First-principles data

F-43m BP containing 6.7×10²⁰ cm⁻³ of S_P defects (1.56% of P sites) (neutral dopants arranged periodically, fixed undoped r2SCAN cell, without spin-orbit interaction) was studied in DFT-r2SCAN (remark: not checked against measurements), where its band velocity at the Fermi surface normalized to the undoped band's (corrected for the dopant array's band folding) equals 0.97, its band-unfolding weight on the Fermi surface equals 93 %, its fraction of the band's weight on sulfur at the Fermi surface equals 3.3 % and its Fermi-surface band character from the original atom on the dopant site, before substitution equals 1.0 %.

P-4m2 GaAlAs2 doped with 1.4×10²¹ cm⁻³ C (12.5% of the Al sites) (ordered alloy, periodic dopants in charge state q = 0, undoped lattice parameters from r2SCAN, w/o SOC) was studied in HSE06 on r²SCAN geometries (remark: not checked against measurements), where its conduction band velocity normalized to the undoped band's at the level one electron per dopant would reach (corrected for the dopant array's band folding) equals 0.87, its spectral weight retained by the unfolded CB at the energy that one electron per dopant would fill it to equals 67 %, its fraction of conduction-band weight on carbon at the level one electron per dopant would fill to equals 7.8 % and its CB weight on replaced host atom (undoped, at EF for n = N_dopant) equals 1.4 %.

AlAs (F-43m) with Si on 6.25% of the As sites (1.4×10²¹ cm⁻³) (periodic array of neutral dopants, at the undoped r2SCAN lattice, no spin-orbit coupling) was studied in TASK on r²SCAN geometries (remark: not checked against measurements; the mass is rough, as the band is strongly mixed), where its band velocity at the Fermi surface normalized to the undoped band's (corrected for the dopant array's band folding) equals 1.02.

P63mc GaN containing 1.2×10²¹ cm⁻³ of Cl_N substitutional defects (2.78% of N sites) (neutral dopants arranged periodically, fixed undoped r2SCAN cell, without spin-orbit interaction) was studied in DFT-r2SCAN (remark: not checked against measurements), where its band velocity at the Fermi surface normalized to the undoped band's (corrected for the dopant array's band folding) equals 0.94, its band-unfolding weight on the Fermi surface equals 80 %, its fraction of the band's weight on chlorine at the Fermi surface equals 0.7 % and its Fermi-surface band character from the original atom on the dopant site, before substitution equals 1.8 %.

Within HSE06 on r²SCAN geometries, rutile-phase GeO2 (space group P42/mnm) with 4.17% of the Ge atoms replaced by Zr (1.5×10²¹ cm⁻³) (neutral dopants arranged periodically, fixed undoped r2SCAN cell, without spin-orbit interaction) (remark: not checked against measurements) is found to have a conduction band velocity normalized to the undoped band's at the level one electron per dopant would reach (corrected for the dopant array's band folding) of 0.92, a spectral weight retained by the unfolded CB at the energy that one electron per dopant would fill it to of 92 %, a fraction of conduction-band weight on zirconium at the level one electron per dopant would fill to of 1.7 % and a CB weight on replaced host atom (undoped, at EF for n = N_dopant) of 2.4 %.

F-43m AlAs containing 3.4×10²⁰ cm⁻³ of Sn_Al defects (1.56% of Al sites) (neutral dopants arranged periodically, fixed undoped r2SCAN cell, without spin-orbit interaction) was studied in DFT-r2SCAN (remark: not checked against measurements; its carriers are neither clearly free nor bound), where its conduction band velocity normalized to the undoped band's at the level one electron per dopant would reach (corrected for the dopant array's band folding) equals 0.93, its spectral weight retained by the unfolded CB at the energy that one electron per dopant would fill it to equals 84 %, its fraction of conduction-band weight on tin at the level one electron per dopant would fill to equals 12 % and its CB weight on replaced host atom (undoped, at EF for n = N_dopant) equals 0.9 %.

P63mc InN containing 2.0×10²¹ cm⁻³ of Si_In substitutional defects (6.25% of In sites) (neutral dopants arranged periodically, fixed undoped r2SCAN cell, without spin-orbit interaction) was studied in LAK on r²SCAN geometries (remark: not checked against measurements), where its band velocity at the Fermi surface normalized to the undoped band's (corrected for the dopant array's band folding) equals 0.92, its band-unfolding weight on the Fermi surface equals 80 %, its fraction of the band's weight on silicon at the Fermi surface equals 2.7 % and its Fermi-surface band character from the original atom on the dopant site, before substitution equals 2.6 %.

γ-InSe (R3m) with 3.12 % of the In atoms substituted by Si, i.e. 5.3×10²⁰ Si per cm³ (bulk van der Waals crystal, ordered neutral dopants on the site next to 3 Se and 1 In in the layer's upper half along z, lattice fixed at undoped-host r2SCAN+rVV10 values, 3m site, without spin-orbit coupling) was studied in LAK on r²SCAN+rVV10 geometries (remark: not checked against measurements; another form is close in energy, and other methods may prefer it), where its band velocity at the Fermi surface normalized to the undoped band's (corrected for the dopant array's band folding) equals 0.96, its band-unfolding weight on the Fermi surface equals 92 %, its fraction of the band's weight on silicon at the Fermi surface equals 3.1 % and its Fermi-surface band character from the original atom on the dopant site, before substitution equals 1.4 %.

Within TASK on r²SCAN geometries, F-43m AlP containing 7.6×10²⁰ cm⁻³ of Mg_Al defects (3.12% of Al sites) (neutral dopants arranged periodically, fixed undoped r2SCAN cell, without spin-orbit interaction) (remark: not checked against measurements) is found to have a band velocity at the Fermi surface normalized to the undoped band's (corrected for the dopant array's band folding) of 0.92, a band-unfolding weight on the Fermi surface of 79 %, a fraction of the band's weight on magnesium at the Fermi surface of 1.1 % and a Fermi-surface band character from the original atom on the dopant site, before substitution of 0.5 %.

P63mc GaN containing 1.2×10²¹ cm⁻³ of Mn_Ga substitutional defects (2.78% of Ga sites) (periodically repeated neutral impurity with 3m point symmetry, at the pure host's r2SCAN lattice constants, SOC not included) was studied in TASK on r²SCAN geometries (remark: not checked against measurements), where its conduction band velocity normalized to the undoped band's at the level one electron per dopant would reach (corrected for the dopant array's band folding) equals 0.91, its spectral weight retained by the unfolded CB at the energy that one electron per dopant would fill it to equals 85 %, its fraction of conduction-band weight on manganese at the level one electron per dopant would fill to equals 9.7 % and its CB weight on replaced host atom (undoped, at EF for n = N_dopant) equals 1.0 %.

oxygen-doped cubic BN (space group F-43m), 1.56% N-site substitution, 1.3×10²¹ cm⁻³ (neutral dopants arranged periodically, fixed undoped r2SCAN cell, without spin-orbit interaction) was studied in TASK on r²SCAN geometries (remark: not checked against measurements; the mass is rough, as the band is strongly mixed), where its band velocity at the Fermi surface normalized to the undoped band's (corrected for the dopant array's band folding) equals 0.98.

heavily cadmium-doped AlSb (F-43m, 1.1×10²¹ dopant atoms/cm³ on 6.25% of the aluminum sites) (periodically arranged neutral impurities, cell dimensions from r2SCAN+rVV10 for the undoped crystal, no spin-orbit interaction) was studied in TASK on r²SCAN geometries (remark: not checked against measurements), where its band velocity at the Fermi surface normalized to the undoped band's (corrected for the dopant array's band folding) equals 0.98, its band-unfolding weight on the Fermi surface equals 72 %, its fraction of the band's weight on cadmium at the Fermi surface equals 5.0 % and its Fermi-surface band character from the original atom on the dopant site, before substitution equals 0.8 %.

Within TASK on r²SCAN geometries, F-43m AlP containing 7.6×10²⁰ cm⁻³ of O_P defects (3.12% of P sites) (periodically repeated neutral impurity with 3m point symmetry, at the pure host's r2SCAN lattice constants, SOC not included) (remark: not checked against measurements) is found to have a conduction band velocity normalized to the undoped band's at the level one electron per dopant would reach (corrected for the dopant array's band folding) of 0.90, a spectral weight retained by the unfolded CB at the energy that one electron per dopant would fill it to of 76 %, a fraction of conduction-band weight on oxygen at the level one electron per dopant would fill to of 2.7 % and a CB weight on replaced host atom (undoped, at EF for n = N_dopant) of 1.6 %.

Zn2SnO4 (P4122) doped with 1.5×10^21 cm^-3 W on Zn sites (6.25% substitution) (neutral dopants periodically arranged on sites of symmetry 2 with 6-fold oxygen coordination, undoped lattice constants from r2SCAN, SOC omitted) was studied in HSE06 on r²SCAN geometries (remark: not checked against measurements), where its band velocity at the Fermi surface normalized to the undoped band's (corrected for the dopant array's band folding) equals 1, its band-unfolding weight on the Fermi surface equals 97 %, its fraction of the band's weight on tungsten at the Fermi surface equals 2.1 % and its Fermi-surface band character from the original atom on the dopant site, before substitution equals 1.1 %.

Si3Ge (P-4m2) with N on 0.694% of the Si sites (2.5×10²⁰ cm⁻³) (ordered alloy, periodic array of neutral dopants, site beside 4 Si, at the undoped r2SCAN lattice, site symmetry m, no spin-orbit coupling) was studied in LAK on r²SCAN geometries (remark: not checked against measurements), where its conduction band velocity normalized to the undoped band's at the level one electron per dopant would reach (corrected for the dopant array's band folding) equals 0.95, its spectral weight retained by the unfolded CB at the energy that one electron per dopant would fill it to equals 93 %, its fraction of conduction-band weight on nitrogen at the level one electron per dopant would fill to equals 0.4 % and its CB weight on replaced host atom (undoped, at EF for n = N_dopant) equals 0.3 %.

Within LAK on r²SCAN+rVV10 geometries, Te-doped 2H-WSe2 (P63/mmc) with 1% of Se sites substituted (3.2×10²⁰ cm⁻³) (layered bulk, neutral dopants in a periodic supercell, undoped r2SCAN+rVV10 lattice parameters, without SOC) (remark: not checked against measurements) is found to have a conduction band velocity normalized to the undoped band's at the level one electron per dopant would reach (corrected for the dopant array's band folding) of 1.01, a spectral weight retained by the unfolded CB at the energy that one electron per dopant would fill it to of 99 %, a fraction of conduction-band weight on tellurium at the level one electron per dopant would fill to of 0.6 % and a CB weight on replaced host atom (undoped, at EF for n = N_dopant) of 0.4 %.